Calculated properties

gaseous RhBr3⁻, quartet, anion of: rhodium tribromide by ωB97X-D3(BJ) (remark: a ground state's spin is unsure) → zero-point energy 0.052 eV
Co + Cd system (two neutral atoms in free space), lowest electronic state found, spin-unrestricted by scalar-relativistic r²SCAN → net number of unpaired spins (0.7 Å apart) 1, net number of unpaired spins (0.8 Å apart) 1, net number of unpaired spins (1.1 Å apart) 3, net number of unpaired spins (1.3 Å apart) 1, net number of unpaired spins (1.4 Å apart) 1, net number of unpaired spins (1.8 Å apart) 3
zinc-blende BP, H(i) center, in the growth that favours it most, with chemical potentials relative to the elements of -0.71 eV for H by r²SCAN with HSE06 band edges (remark: not checked against measurements) → formation energy with Fermi level at valence band top (charge +1) 2.39 eV, formation energy with Fermi level at valence band top (charge -1) 4.77 eV
atomic hydrogen adsorbed as a layer on Al/Co-terminated CoAl(110), 0.91 nm² cell by rev-vdW-DF2 → work function (17.6 per nm²) 4.33 eV, mean Bader charge per adsorbate (17.6 per nm²) -0.40 e, work function (19.7 per nm²) 4.24 eV, mean Bader charge per adsorbate (19.7 per nm²) -0.39 e, work function (21.9 per nm²) 4.50 eV, mean Bader charge per adsorbate (21.9 per nm²) -0.38 e
β-Si3N4, N(Si) center, net spin 1 μB at charge 0 and 0 μB at charge -1, in a metastable form at charge -1 by HSE06 hybrid DFT (remark: such barriers missed their lab check, and real ones can be far lower) → classical capture barrier from the configuration-coordinate curves (hole capture at charge -1) 1.04 eV, Marcus capture barrier (hole capture at charge -1) 0.96 eV
gas-phase dissociative electron attachment e⁻ + MoO2Cl(OiPr) → MoOCl(OiPr) + O⁻ by PBE0-D3(BJ)//ωB97X-D3(BJ) (remark: not checked against measurements) → thermochemical threshold energy at 0 K 4.77 eV
low quartz (SiO2), N(O)–P(Si) center, charge +1, spin 1/2, about C1 symmetry, nucleus: O with 2 Si at 1.60 to 1.62 Å, 2.7 Å from the atom with the most spin by r²SCAN on HSE06 geometries → quadrupole coupling eQVzz/h of ¹⁷O -4.93 MHz, net spin on the atom (in its Voronoi cell) 0.018 electrons
Os (P6_3/mmc), substrate-free layer, 0.65 nm thick, parallel to the (0001) plane, 3 atomic layers, 300 K, current along [1-100] by RPBE on rescaled r²SCAN geometries (remark: not checked against measurements) → ballistic conductance per width (Fermi level shifted by -0.2 eV) 9.98 G₀/nm, ballistic conductance per width (Fermi level shifted by -0.1 eV) 11.4 G₀/nm, ballistic conductance per width (Fermi level shifted by +0.1 eV) 12.3 G₀/nm, ballistic conductance per width (Fermi level shifted by +0.2 eV) 12.5 G₀/nm
low-density amorphous InGaZnO4 (4.75 g/cm³), O atom (neighbours Ga at 1.83 Å (which has 3 O), In at 2.06 Å (6 O), In at 2.13 Å (5 O); 2.73 Å from the defect) at an O vacancy holding two H (charge 0; as two H on metals; the missing O was bonded to 1 In, 1 Ga and 1 Zn; nearest metals Ga at 2.0 Å, Zn at 2.2 Å, In at 2.2 Å, Ga at 3.0 Å and Zn at 3.7 Å) by HSE06 on r²SCAN geometries (remark: such values missed their lab check; a learned potential made the glass) → quadrupole coupling C_Q of ¹⁷O 4.95 MHz, field-gradient asymmetry η 0.46
gas-phase reaction Si(nPr)4 → SiH(nPr)3 + propene by ωB97M(2)//PBE0-D3(BJ) (remark: not checked against measurements) → reaction enthalpy at 298 K 119.3 kJ/mol
gas-phase ion-pair formation e⁻ + Mo(MeCp)2 → Mo(MeCp)⁺ + MeCp⁻ + e⁻ by ωB97M-V//ωB97X-D3(BJ) (remark: not checked against measurements) → thermochemical threshold energy at 0 K 9.44 eV
clean iridium (111) surface, ordered monolayer of the thiol C18H38S (R-SH → RS* + ½ H2, R = octadecyl), 4.49 molecules per nm², 2 per cell by rev-vdW-DF2 (remark: not checked against measurements) → work function of the uncoated surface 5.79 eV